Calculations on ordered Sr2OI0.5Br1.5 in Cm, No. 8 with HSE06 yield a computed energy band gap of 4.67 eV.
With HSE06, we obtain for wurtzite lithium fluoride a density of 2.156 g cm⁻³, an average nearest-neighbor distance ⟨d_NN⟩ of 1.864 Å, a lattice parameter a of 3.092 Å, a cell parameter along the c axis of 4.826 Å and an average nearest-neighbor distance at the 4-coordinate F site of 1.867 Å. In the lab, LiF (Fm-3m) shows a density of 2.632 g/cm³.
With PBEsol, we obtain for Sn2PbSi in I-42d an average volume per atom of 31.9 Å³ per atom.
With LDA, we obtain for ordered BeSiAs1.5P0.5 in C2, No. 5 an average volume per atom of 17.9 Å³ per atom.
With PBEsol, we obtain for BaSrCaWO6 in I-4, No. 82 a mean high-frequency relative permittivity of 4.498, a static refractive index n(0) averaged over directions of 2.121 and a birefringence Δn (n_e − n_o) of 0.023.
With r2SCAN, we obtain for K2CdBr2Cl2 in C2/m (remark: doubtful) a directional harmonic mean hole mass ⟨1/m_h*⟩⁻¹ of 1.413 m0.
With HSE06, we obtain for CaLuRh2 in P4/mmm, No. 123 a computed energy band gap of 0.00 eV.
Calculations on V2MoRh in Fm-3m, No. 225 with r2SCAN yield a formation energy per atom of -0.25 eV/atom.
With rSCAN, we obtain for Rb2NaP in P63/mmc (+1.5% biaxial strain in the (0001) plane, other dimensions held) a computed minimum direct energy gap of 0.533 eV.
Calculations on TiPtNiZn in I-4m2, No. 119 with PBEsol (remark: without LO-TO splitting) yield a top zone-centre optical mode of 280 cm⁻¹.
Calculations on scheelite yttrium niobate with PBEsol (remark: without LO-TO splitting) yield a top zone-centre optical mode of 786 cm⁻¹. Experiment gives YNbO4 (M fergusonite (monoclinic), C2/c) a highest zone-centre phonon of 815 cm⁻¹ (powder, Raman-active modes only, Raman spectroscopy).
With PBEsol, we obtain for ordered Ga0.4Al0.6As in Cm, No. 8 (pressure: 2 GPa) (remark: without LO-TO splitting) a top zone-centre optical mode of 374 cm⁻¹.
Calculations on YScAlN3 in P3m1, No. 156 with r2SCAN yield a CBM effective mass of 0.31 m0.
Calculations on CdHg5Te6 in P3m1 (-0.8% uniaxial strain along [0001]) with r2SCAN yield a wavenumber of the lowest-lying optical phonon at the Brillouin zone centre (negative if imaginary) of 14.52 cm⁻¹.
With r2SCAN, we obtain for Na3Ag2AuF6 in C2/m, No. 12 (+0.8% isotropic strain within the (001) plane) an average volume per atom of 15.1 Å³ per atom.
Calculations on ordered Cd0.5Hg0.25Zn0.25Se0.25S0.75 in Pmm2, No. 25 with optB88-vdW yield a CBM effective mass of 0.06 m0.
Calculations on ordered Cd0.25Zn0.75Se in P-43m, No. 215 with PBEsol yield an average volume per atom of 23.7 Å³ per atom.
Calculations on KSe4S4 in I-4, No. 82 with PBEsol (remark: doubtful: it relaxed to a cell whose proportions differ from the given one's by over 8%) yield a formation energy per atom of -0.08 eV/atom.
With r2SCAN, we obtain for Zn4AsPN6 in Cm, No. 8 an ε(0) of 10.6.
Calculations on SiTe2 (silicon ditelluride) in C2/c, No. 15 with HSE06+D3 yield an average volume per atom of 36.2 Å³ per atom.
With PBEsol, we obtain for ordered Ga0.25Al0.75As0.25Sb0.75 in R3m, No. 160 (under uniaxial strain of +3% in the [1-100] direction, other dimensions fixed) a wavenumber of the lowest-lying optical phonon at the Brillouin zone centre (negative if imaginary) of 39.83 cm⁻¹.
Calculations on ordered Cs0.2K0.8Cl0.2I0.8 in Immm, No. 71 with MACE-MPA-0 (machine-learned potential) yield an incompressibility of 11 GPa.
Calculations on HfRu3B in Pm-3m, No. 221 with HSE06 yield a ν_H of 0.234, a v_L (polycrystal) of 6.455 km/s, a polycrystalline shear wave velocity of 3.805 km/s and an elastic-constant Debye temperature T_D of 526.7 K.
With LDA, we obtain for CsAlTe2 in I4/mcm, No. 140 (remark: doubtful) a CBM effective mass of 0.35 m0.